Simulation summary

With hybrid DFT (HSE06), we obtain for a neutral vacant tantalum site (Va_Ta) (site 2 of 3) in Ta10Ga6C [No. 162] (34-atom cell, from the pure elements) (remark: doubtful: it includes the strain energy of another functional's geometry) a ΔEf of 1.86 eV.
With DFT (r2SCAN), we obtain for a neutral indium-on-aluminum antisite (In_Al) in ordered BaIn3.5Al0.5 [No. 115] (40-atom cell, from the pure elements) a ΔEf of -0.46 eV.
Calculations on a neutral vacant silicon site (Va_Si) (site 3 of 5) in SnSi5 [No. 36] (36-atom cell, Sn-rich) with OFR2 (remark: doubtful: it includes the strain energy of another functional's geometry) yield a ΔEf of 3.24 eV.
Calculations on a neutral Ar interstitial in BaPt4Pd8 [C2/m] (26-atom cell, from the pure elements) with hybrid DFT (HSE06) (remark: doubtful: it includes the strain energy of another functional's geometry) yield a ΔEf of 4.36 eV.
Calculations on a neutral tellurium-on-antimony antisite (Te_Sb) in Bi2Sb2Te3 [No. 166] (28-atom cell, from the pure elements) with r2SCAN+D4+SOC (remark: doubtful: it includes the strain energy of another functional's geometry) yield a ΔEf of 0.84 eV.
With DFT (LDA), we obtain for a neutral lanthanum-on-indium antisite (La_In) (site 1 of 2) in CaLaNi4In2 [No. 25] (32-atom cell, from the pure elements) (remark: doubtful: it includes the strain energy of another functional's geometry) a ΔEf of 0.66 eV.
Calculations on a neutral vacant iron site (Va_Fe) (13-fold site) in Fe6BGe2 [No. 189] (27-atom cell, from the pure elements) with hybrid DFT (HSE06) (remark: doubtful: it includes the strain energy of another functional's geometry) yield a ΔEf of 0.52 eV.
With DFT-PBEsol, we obtain for a neutral vacant zirconium site (Va_Zr) in ZrNbNiP [No. 11] (32-atom cell, from the pure elements) a ΔEf of 4.32 eV.
With PET-OMat-S (machine-learned potential), we obtain for a neutral vacant magnesium site (Va_Mg) in MgPt2Ga [No. 139] (32-atom cell, from the pure elements) a ΔEf of 1.59 eV.
With DFT-PBEsol, we obtain for a neutral vacant sulfur site (Va_S) in KNa2PO3S [No. 8] (32-atom cell, from the pure elements) a ΔEf of 2.99 eV.
Calculations on a neutral vacant lanthanum site (Va_La) in Ca2LaN2 [No. 166] (35-atom cell, from the pure elements) with r2SCAN+D4+SOC (remark: doubtful: it includes the strain energy of another functional's geometry) yield a ΔEf of 5.05 eV.
Calculations on a neutral N vacancy (site 1 of 2) in Zr4AlN3 [P63/mmc] (48-atom cell, from the pure elements) with hybrid DFT (HSE06) (remark: doubtful: it includes the strain energy of another functional's geometry) yield a ΔEf of 3.49 eV.
Calculations on a neutral vacant aluminum site (Va_Al) (next to 6 Al, 2 Co, 4 Ni and 2 Ru) in Ru3CoNi2Al6 [No. 38] (24-atom cell, from the pure elements) with DFT (r2SCAN) yield a ΔEf of 3.86 eV.
Calculations on a neutral vacant tellurium site (Va_Te) (site 5 of 9) in InSb5Te9 [No. 156] (45-atom cell, from the pure elements) with optB86b-vdW (remark: doubtful: it includes the strain energy of another functional's geometry) yield a ΔEf of 1.51 eV.
Calculations on a neutral Mo vacancy in V3Mo [Fm-3m] (32-atom cell, V-rich) with r2SCAN+D3(BJ)+SOC yield a ΔEf of 3.48 eV.
With rev-vdW-DF2, we obtain for a neutral native vanadium interstitial in VRuCoSi3 [No. 160] (24-atom cell, from the pure elements) (remark: doubtful: it includes the strain energy of another functional's geometry) a ΔEf of -1.44 eV.